Computed values

Q: What does ωB97X-D3(BJ) give for gaseous RuH(SiH3)(cod)(CO)2 (cod: 1,5-cyclooctadiene)?
A: The permanent electric dipole moment (μ) is 4.45 D.

Q: What does transition-state theory on RPBE with r²SCAN+rVV10's prefactor give for Ru/Ag(100), single adatom at a close-packed step (remark: the same calculation in r2SCAN+rVV10 missed its lab check on barriers; the adatom is metastable, as it's lower once it enters or rearranges the surface)?
A: The per-path rate constant for adatom hopping on the terrace at 25 °C is 1.4 s⁻¹, the per-path rate constant for adatom hopping on the terrace at 100 °C is 430 s⁻¹, the per-path rate constant for adatom hopping on the terrace at 250 °C is 300000 s⁻¹ and the per-path rate constant for adatom hopping on the terrace at 400 °C is 1.2e+07 s⁻¹.

Task: estimate the DD-RSH-CAM result for a Fe interstitial (Feᵢ) in WO₃ (space group P2₁/c, No. 14) (remark: a lower state may be missing; a less sure level; less sure for a partly filled d or f shell; a charge may not be stable; this method missed its lab check).
Answer: trap level Et − Ev (+3/+2) 3.13 eV, trap depth Ec − Et (+3/+2) 0.73 eV, trap level Et − Ev (+2/+1) 3.42 eV and trap depth Ec − Et (+2/+1) 0.44 eV

Q: What does DFT (PBEsol) give for H diffusion along the Σ5 (210)[001] symmetric tilt grain boundary in fcc Al (remark: the same calculation in r2SCAN missed its lab check)?
A: The relative energy of substitutional H, referenced to the most stable H state there is 0.32 eV and the energy of interstitial H above the most favourable H configuration there is 0.00 eV.

Q: What does DFT (PBEsol) give for the band of the rock of CH3 bonded to C (mixed with the skeletal bend at N bonded to two C and Hf; skeletal bend at Hf bonded to two Ge and three N; the 3rd highest in wavenumber of 3 such; one mode per cell) at the reacting site after the step Hf(NEtMe)4 → Hf(NEtMe)3* + NEtMe* on bare Ge(100), with buckled dimers (p(2×2)) (1.3 nm² cell) (remark: not checked against measurements; another conformer than in r2SCAN+rVV10; the product may have lower forms; rough, from few k-points)?
A: The IR intensity per cell summed over both in-plane directions is 89 km/mol.

Task: estimate the r²SCAN ΔSCF on r²SCAN+rVV10 geometries result for a surface F atom (bonded to Hf; 0.5 Å below the adsorbate-free surface's top heavy atom) beside intact adsorbed EtCOOH on fluorinated monoclinic HfO₂(1̄11) with a surface F density of 18.3 × 10¹⁴ cm⁻² (coverage 0.76 × 10¹⁴ cm⁻²) (remark: its lab check passed, but had no case like this; the surface is metastable, as it has a lower form; a bond of the surface opens).
Answer: F 1s core-level binding energy (CLBE, from the surface's pre-adsorption vacuum level, aligned to one measured peak) 691.17 eV

Task: estimate the r2SCAN meta-GGA result for an O atom (bonded to 3 In and 1 Ga; 3.81 Å from the defect) at an O vacancy holding one H (charge +1; as H on metal; the missing O was bonded to 3 In; nearest metals In at 2.0 Å, In at 2.5 Å, In at 3.2 Å, In at 3.3 Å and Ga at 3.5 Å) in amorphous In-Ga-Zn-O (In:Ga:Zn = 3:2:1) (remark: such values missed their lab check; a learned potential made the glass; the sign means little, as η is near 1).
Answer: C_Q (e²qQ/h) of ¹⁷O -2.33 MHz and ηQ 0.91

Task: estimate the transition-state theory on rev-vdW-DF2//r²SCAN+rVV10 result for the reaction GeCl4(g) → GeCl3* + Cl* (dissociative adsorption) at neighbouring atoms of two dimers in one row (bare Si and bare Si) on otherwise H-passivated Si(001)-2×1 surface (in-plane supercell area 2.36 nm²) (remark: r2SCAN+rVV10 missed its lab check on barriers; a lower path may exist).
Answer: lg(r/s⁻¹) per free surface site, gas → TS, 1 Torr, 400 °C 3.6, lg(r/s⁻¹) per free surface site, gas → TS, 1 Torr, 600 °C 3.3, lg(r/s⁻¹) per free surface site, gas → TS, 1 Torr, 800 °C 3.1, lg(r/s⁻¹) per free surface site, gas → TS, 1 Torr, 1000 °C 3.0, log10 k_ads→TS (k in s⁻¹) at 400 °C 12.0 and log10 k_ads→TS (k in s⁻¹) at 600 °C 12.1

Task: estimate the PBE0-D3(BJ)/SMD//B3LYP-D4 result for the aqueous cleavage of the Ga-O bond of Ga(OH)F(H2O)-OGa(OH)2(H2O) (a cluster model of Ga2O3) by HF (3 further explicit waters, etchant at 1 mol/L, a path on which the metal first binds the new group) (remark: this method missed its lab check; includes the metal's uptake of water; the metal may hold too few waters; forms with a further bridge, which can be much lower, were left out).
Answer: Gibbs free energy of association of the separated reactants into the reactant complex at 25 °C -19.9 kJ/mol, Gibbs free energy of the first transition state (Ga-F bond formation and H transfer) relative to the separated reactants at 25 °C 11.7 kJ/mol and Gibbs free energy of the product complex relative to the separated reactants at 25 °C -17.7 kJ/mol

Q: What does r²SCAN + T-matrix and Boltzmann transport give for an Au interstitial (Auᵢ) in GaAs (q = +1, no scattering by free electrons or holes) (remark: this method missed its lab check on dopants that give free carriers; the defect's scattering is probably a little low)?
A: The κL at room temperature with 1 × 10¹⁷ defects/cm³ is 42.3 W/(m·K), the κph (T = 300 K, n_def = 1 × 10¹⁸ cm⁻³) is 40.6 W/(m·K), the kL (300 K, defect conc. 1e19 cm⁻³) is 33.0 W/(m·K), the 300 K lattice thermal conductivity at a defect density of 1E20 cm-3 is 17.0 W/(m·K) and the phonon heat conductivity for 1 × 10²¹ defects per cubic centimeter at room temperature is 5.73 W/(m·K).

Q: What does HSE06 on r²SCAN geometries give for an O atom (bonded to 3 In and 1 Zn; 3.04 Å from the defect) at an O vacancy holding two H (charge 0; as two H on metals; the missing O was bonded to 2 In and 2 Zn; nearest metals In at 2.2 Å, In at 2.2 Å, Zn at 2.4 Å, Zn at 3.1 Å and Zn at 3.1 Å) in amorphous In-Ga-Zn oxide (In:Ga:Zn = 2:1:3) (remark: such values missed their lab check; a learned potential made the glass)?
A: The C_Q (e²qQ/h) of ¹⁷O is 2.31 MHz.

Task: estimate the LAK on r²SCAN geometries result for an O atom (bonded to 3 In and 1 Ga; 2.75 Å from the defect) at interstitial H (charge -1; as H on metal; nearest metals Ga at 1.8 Å, In at 1.9 Å, Ga at 2.5 Å, Ga at 2.9 Å and Ga at 3.1 Å) in amorphous oxide of In and Ga in the atomic ratio 2:1 (remark: such values missed their lab check; a learned potential made the glass; usually not the lowest form at this charge).
Answer: C_Q (e²qQ/h) of ¹⁷O 1.73 MHz

Task: estimate the r2SCAN meta-GGA result for Cl on O's site next to Mg on Al's site in alpha-Al2O3 (space group R-3c) (charge 0, atom: Al with 5 O at 1.78 to 2.01 Å and 1 Cl at 2.12 Å, 2.1 Å from the defect).
Answer: QTAIM atomic charge of Al in the ground state 2.49 e and change in Al Bader charge relative to the perfect crystal -0.02 e

Q: What does HSE06-D3(BJ)//r²SCAN+rVV10 give for the reaction O-Si(SiCl3)Cl2* + glycol → O-Si(SiCl3)Cl(OCH2CH2OH)* + HCl (co-reactant's ligand exchange; following O-H* + Si2Cl6 → O-Si(SiCl3)Cl2* + HCl; the grafted Si is bonded to one O of the surface; SiCl3 = trichlorosilyl) on α-cristobalite SiO₂(101) slab with 4.9 single Si–OH groups per square nanometer of surface (A_cell = 1.63 nm²)?
A: The calculated E_gap (thin slab, incl. surface states, before reaction) is 6.80 eV, the E_HOMO (slab, vs. vacuum, before reaction) is -8.32 eV, the slab LUMO energy relative to vacuum before the reaction step is -1.52 eV, the calculated E_gap (thin slab, incl. surface states, TS) is 6.29 eV, the calculated thin-slab Eg including surface states after reaction and desorption of any gaseous byproduct is 6.65 eV and the energy of the slab's highest occupied state with respect to vacuum after reaction and desorption of any gaseous byproduct is -7.83 eV.

Q: What does r2SCAN meta-GGA give for Ga on Al's site next to interstitial N in wurtzite AlN (space group P63mc) (charge +3, C1 symmetry, local vibrational mode: the only one, mainly a stretch of N-N) (remark: the structure may be metastable in r2SCAN)?
A: The harm. freq. is 2147 1/cm, the harmonic LVM frequency (defect nitrogen as ¹⁵N instead of ¹⁴N) is 2112 1/cm and the harmonic vibrational wavenumber after ¹⁴N → ¹⁵N isotopic substitution of one N atom 1.13 Å from the defect's N is 2109 1/cm.

Task: estimate the PBEsol ΔSCF on HSE06+D3(BJ) geometries result for an O atom (bonded to 3 Hf at 1.98 to 2.24 Å; 2.0 Å from the defect's centre; 1.4 Å into the amorphous HfO2 from the interface) at an O vacancy (charge +2; 1.5 Å into the amorphous HfO2 from the interface) in a stack of 1L WSe₂ covered by amorphous HfO₂ (remark: atoms' shifts narrowly missed their lab check; one small model of the interface; includes a wider rearrangement of the stack).
Answer: defect-induced shift in the O 1s binding energy of the same atom 1.46 eV, O 1s initial-state shift referenced to the same atom without the defect 1.52 eV and screening part of the defect-induced O 1s core-level shift (same atom, with vs. without the defect) -0.06 eV

Task: estimate the LAK on r²SCAN geometries result for an H atom (neighbours Ga at 1.69 Å (which has 3 O), In at 1.87 Å (4 O); nearest O at 2.71 and 2.73 Å) at an O vacancy holding two H (charge +2; as one H on metal and a hydroxyl; the missing O was bonded to 2 In and 1 Ga; nearest metals Ga at 1.8 Å, In at 2.1 Å, In at 2.5 Å, Ga at 2.9 Å and Zn at 3.1 Å) in amorphous In-Ga-Zn-O (In:Ga:Zn = 2:3:1) (remark: such values missed their lab check, which had only other elements; a learned potential made the glass).
Answer: electric quadrupole coupling constant C_Q of the ²H nucleus 0.087 MHz and ηQ 0.07

Task: estimate the ωB97X-D3(BJ) result for the gas-phase reactant complex of SnCl₂ + (CH₃)₂NNH₂ -> Sn(CH₃N(CH₃)NH)Cl + HCl (protolysis) (singlet state).
Answer: H-Cl internuclear distance for the bond formed in going from reactants to products 2.57 angstrom and bond order (Mayer) of the H–Cl bond formed on going from reactants to products 0.05

Q: What does r²SCAN on HSE06 geometries give for a N substitutional on O next to a N substitutional on O (NO–NO) in hexagonal La₂O₃ (charge +2, spin 1, on the O site with 6 La at a mean 2.73 Å and the O site with 4 La at a mean 2.39 Å, about Cs symmetry, nucleus: O with 4 La at 2.36 to 2.42 Å, 3.15 Å from the atom with the most spin, mean of 2 alike) (remark: in a test radical the isotropic part was over 25% off the all-electron value)?
A: The isotropic hyperfine parameter a for ¹⁷O is -1.73 MHz and the ¹⁷O dipolar hyperfine coupling T (A∥ = a_iso + 2T) is -0.83 MHz.

Task: estimate the r²SCAN molecular dynamics result for one impact of a neutral 15 eV Ar atom on uncovered TiN(100) substrate (impacting along the normal, in-plane distances 1.08 Å from the uppermost N and 1.12 Å from Ti 0.2 Å below the top, at 0 K) (remark: not checked against measurements; one trajectory, not a mean).
Answer: number of slab bonds that remain broken 0.00

Task: estimate the HSE06 ΔSCF on r²SCAN geometries result for an O atom (neighbours Ga at 1.90 Å (which has 4 O), Zn at 2.02 Å (4 O), In at 2.13 Å (5 O), In at 2.32 Å (5 O); 1.67 Å from the defect) at an O vacancy (charge +2; the missing O was bonded to 2 In, 1 Ga and 1 Zn; nearest metals Ga at 1.6 Å, Zn at 2.1 Å, In at 2.6 Å, In at 2.8 Å and Zn at 3.4 Å) in amorphous In-Ga-Zn oxide (In:Ga:Zn = 2:1:2) (remark: not checked against measurements; a learned potential made the glass; without the cell's charged background, about 0.2 eV higher per unit of positive charge).
Answer: O 1s XPS binding energy shift vs. the mean over O atoms in the defect-free film 0.48 eV

Q: What does rev-vdW-DF2 give for RhO(EtCp) adsorbed on Rh(100) (remark: a bond is so stretched that an adsorbate may be little more than its pieces)?
A: The shortest bond from adsorbate Rh to surface Rh is 2.58 angstrom, the shortest C–Rh bond length between adsorbate and surface is 2.09 angstrom, the shortest O–Rh bond length between adsorbate and surface is 1.90 angstrom, the length of the longest C-C bond within the adsorbed species is 1.52 angstrom, the adsorbate Rh–H bond length is 1.95 angstrom and the adsorbate C–H bond length is 1.15 angstrom.

Task: estimate the optB88-vdW//rev-vdW-DF2 result for the dissociation of adsorbed Si₃H₈ into adsorbed SiH₃SiHSiH₃ and H on O-covered, Si-terminated tetragonal WSi₂(112) (12.9 O nm⁻²) (slab cell with a surface area of 1.24 nm²) (remark: the same calculation in rev-vdW-DF2 missed its lab check on clean surfaces' barriers; the surface itself rearranges; may include a further rebuilding of the surface; it binds differently on the clean surface).
Answer: change in transition-state energy from the clean surface, with both energies relative to the gas 0.59 eV

Task: estimate the HSE06 + one-dimensional multiphonon theory result for a S substitutional on O next to the O vacancy (SO–VO) in monoclinic Ga₂O₃ (3-fold Ga-coordinated O site (mean distance 1.91 Å) and 3-fold Ga-coordinated O site (mean distance 1.87 Å), total magnetic moment 1 μB for q = +1 and 0 μB for q = 0, metastable configuration for q = +1) (remark: one charge is never the lowest (negative U); the host also self-traps holes; depends on where the coupling is taken; such values missed their lab check badly, and real capture can be far faster).
Answer: hole-capture cross section of the 0 charge state at room temperature, direct multiphonon process 4.5e-17 cm², hole-capture cross section of the 0 charge state at 150 K, direct multiphonon process 2.4e-17 cm², hole-capture cross section of the 0 charge state at 450 K, direct multiphonon process 9.6e-17 cm², hole trapping coefficient at room temperature via direct multiphonon emission, trap charge state 0 prior to capture 2.7e-10 cm³/s and Ea of the hole-capture cross-section σp(T) around 300 K (initial charge state q = 0) 0.04 eV

Q: What does HSE06 hybrid DFT give for a F substitutional on O next to a Si substitutional on Zr (FO–SiZr) in monoclinic ZrO₂ (charge 0, spin 1/2, on the O site with 4 Zr at a mean 2.21 Å, about C1 symmetry, nucleus: O with 3 Zr at 2.07 to 2.15 Å, 2.85 Å from the atom with the most spin) (remark: this charge is never the stable one)?
A: The isotropic hyperfine parameter a for ¹⁷O is -26.2 MHz, the ¹⁷O dipolar hyperfine coupling T (A∥ = a_iso + 2T) is -2.64 MHz, the quadrupolar coupling constant χ of oxygen-17 is -0.94 MHz, the quadrupolar asymmetry parameter ηQ is 0.42, the ∫(ρ↑ − ρ↓) dV over the atom's Voronoi cell is 0.034 electrons and the integrated s spin density inside the atomic PAW sphere is 0.003 electrons.

Task: estimate the HISS result for Cl on C's site next to interstitial H in 4H-SiC (space group P63mc) (on the quasi-cubic site of C, net spin 1 μB at charge +1 and 0 μB at charge 0, in a metastable form at charge 0) (remark: depends on the cell's size; such values missed their lab check).
Answer: ΔE_rel at q = +1, initial geometry q = 0 0.60 eV, mean number of phonons emitted (Huang–Rhys factor) on relaxing in charge state +1 from the charge 0 geometry 9.9, 1D effective phonon energy ħΩ, charge +1, +1/0 CCD 56 meV, ΔE_rel at q = 0, initial geometry q = +1 0.41 eV, mean number of phonons emitted (Huang–Rhys factor) on relaxing in charge state 0 from the charge +1 geometry 6.5 and 1D effective phonon energy ħΩ, charge 0, +1/0 CCD 56 meV

Q: What does HSE06 hybrid DFT give for a Si dangling bond (backed by three O) with added Br near the interface of SiO2 on Si0.75Ge0.25(001) strained to Si (within non-crystalline SiO₂, 3.6 Å from interface no. 2) (remark: one site in one model)?
A: The total spin moment in charge state 0 is 0.00 μ_B, the nearest-neighbour distance of the Br atom (Br–Si), q = 0 is 2.195 angstrom and the IAO partial charge on Br (charge state 0) is -0.25 e.

Q: What does ωB97M-V/C-PCM//B3LYP-D4 give for HBr attack on an AlCl₂(H₂O)-NH₂ cluster representing AlN with Al–N bond rupture in aqueous medium (3 more waters included explicitly, 1 mol dm⁻³ etchant with its components already associated, metal first takes up the new ligand) (remark: this method missed its lab check; the change with temperature is unreliable; the metal has fewer neighbors than in many solids, so may react far more easily than its film; the metal may hold too few waters; ωB97M-V's barriers on metals are below measured ones)?
A: The log10 of the reaction rate per bond in 1/s from the Eyring equation at 80 °C with the preassociated etchant complex at 1 M is -0.9.

Task: estimate the HSE06 hybrid DFT result for N on O's site near the interface of amorphous HfO2 on amorphous InGaZn4O7 (1.7 Å into the amorphous HfO2 from interface 2, at a site bonded to 3 Hf) (remark: one site in one model; includes a wider rearrangement of the stack; not converged with the cell's size; its depth differs with its charge; this method missed its lab check).
Answer: effective U for charge state +3 -1.10 eV, effective U for charge state +2 -0.41 eV and effective U for charge state +1 0.91 eV

Task: estimate the HSE06 on r²SCAN geometries result for an O atom (bonded to 2 In and 2 Zn; 3.04 Å from the defect) at an O vacancy holding two H (charge +2; as one H on metal and a hydroxyl; the missing O was bonded to 4 Zn; nearest metals Zn at 1.9 Å, Zn at 1.9 Å, Zn at 2.0 Å, Zn at 2.0 Å and Ga at 3.6 Å) in amorphous In-Ga-Zn-O (In:Ga:Zn = 5:1:6) (remark: such values missed their lab check; a learned potential made the glass).
Answer: C_Q (e²qQ/h) of ¹⁷O -1.57 MHz

Task: estimate the r²SCAN+rVV10 result for the removal of one surface atom as SH(g) on H-decorated MoS₂ single layer, 2.9 H adatoms per nm² (1.40 nm² slab cell) (remark: not checked against measurements; a rebuilt layer, which a real surface needn't reach; an upper bound).
Answer: lowest removal energy found among the sites, with any ligands supplied by the surface 0.75 eV

Task: estimate the r²SCAN+rVV10 result for the reaction S-S + H2O → S-OH + H-S of one molecule with one S-S bond in GeS₂ in non-crystalline form (d(S–S) = 2.05 Å for a single typical bond, attacked S: 1 S, 1 Ge, leaving S: 1 S, 1 Ge, 101° to the bond) (remark: this method missed its lab check on reaction energies; a learned potential made the glass).
Answer: energy of the product minus that of the free molecule plus the empty glass 0.71 eV